Q: What does r2SCAN meta-GGA give for Li2MgCl4 (Cmmm)?
A: The density is 2.19 g/cm³, the energy above competing phases is -1 meV/atom and the cohesive energy is 3.55 eV/atom.

Q: What does r2SCAN meta-GGA give for Re4 Tc1 (#194)?
A: The density is 19.11 g/cm³, the cohesive energy is 7.25 eV/atom and the states at Fermi level is 0.753 per eV per atom.

Task: estimate the DFT (PBEsol) result for RaAu (Cmcm).
Answer: density 10.26 g/cm³ and states at Fermi level 0.60 per eV per atom

Q: What does r²SCAN+rVV10 give for fluorite-type rhodium dihydride?
A: The density is 8.66 g/cm³, the energy above competing phases is 18 meV/atom, the cohesive energy is 3.50 eV/atom and the states at Fermi level is 0.24 per eV per atom.

Q: What does rev-vdW-DF2 give for sodium lanthanum titanate (#146)?
A: The density is 5.06 g/cm³.

Q: What does r2SCAN meta-GGA give for WO3 (P212121)?
A: The density is 5.70 g/cm³, the energy above competing phases is 25 meV/atom and the cohesive energy is 6.41 eV/atom.
In the lab, WO3 (P21/c) shows a density of 7.16 g/cm³ (crystalline, approximate) and a cohesive energy of 2439.8 kJ/mol (atomisation enthalpy at 298 K).

Task: estimate the DFT (PBEsol) result for Al1 Zn5 (#194).
Answer: density 6.76 g/cm³ and states at Fermi level 0.29 per eV per atom

Task: estimate the r²SCAN+rVV10 result for Mg1 Pt1 Sn1 (#216).
Answer: density 9.09 g/cm³, energy above competing phases -32 meV/atom, cohesive energy 4.51 eV/atom and states at Fermi level 0.41 per eV per atom

Task: estimate the r2SCAN meta-GGA result for C1 Li1 Y1 (#63).
Answer: density 4.08 g/cm³ and states at Fermi level 0.087 per eV per atom

Task: estimate the r2SCAN meta-GGA result for Y5RuGa (P-1).
Answer: density 5.33 g/cm³, energy above competing phases 27 meV/atom, cohesive energy 4.62 eV/atom and states at Fermi level 0.84 per eV per atom

Q: What does r2SCAN meta-GGA give for Ni1 Si1 Ta1 (#189)?
A: The density is 11.12 g/cm³, the cohesive energy is 6.37 eV/atom and the states at Fermi level is 0.72 per eV per atom.

Task: estimate the r2SCAN meta-GGA result for S2 Se1 Sn3 (#62).
Answer: density 5.21 g/cm³, energy above competing phases 3 meV/atom and cohesive energy 3.51 eV/atom

Task: estimate the r²SCAN+rVV10 result for Ba2 Pd1 Te4 (#71).
Answer: density 5.75 g/cm³, energy above competing phases 104 meV/atom, cohesive energy 3.96 eV/atom and states at Fermi level 0.22 per eV per atom

Q: What does r2SCAN meta-GGA give for scheelite-type potassium periodate?
A: The density is 3.71 g/cm³ and the cohesive energy is 3.00 eV/atom.
Measurements on it find a density of 3.618 g/cm³ (tetragonal, 288 K).

Task: estimate the r²SCAN+rVV10 result for Cu1 P4 Tl1 Zn1 (#119).
Answer: density 5.59 g/cm³, energy above competing phases 133 meV/atom, cohesive energy 3.27 eV/atom and states at Fermi level 0.27 per eV per atom

Q: What does r2SCAN meta-GGA give for InNbTe2 (P63/mmc)?
A: The density is 7.05 g/cm³, the cohesive energy is 3.74 eV/atom and the states at Fermi level is 0.229 per eV per atom.